Simulation summary

a single Mo adatom on bare monoclinic ZrO2(-111), unreacted with the surface
functional: HSE06+D3(BJ)//r2SCAN+rVV10
remark: the same calculation in r2SCAN+rVV10 missed its lab check; rests on an intact structure that is metastable against reacting with the surface
energy gain on adsorption of an isolated atom, E(slab) + E(free atom) − E(adatom/slab): 1.33 eV

lone zinc adatom on monolayer MoS<sub>2</sub>, no chemical reaction with the support
functional: r2SCAN+rVV10
remark: this method missed its lab check
energy gain on adsorption of an isolated atom, E(slab) + E(free atom) − E(adatom/slab): 0.19 eV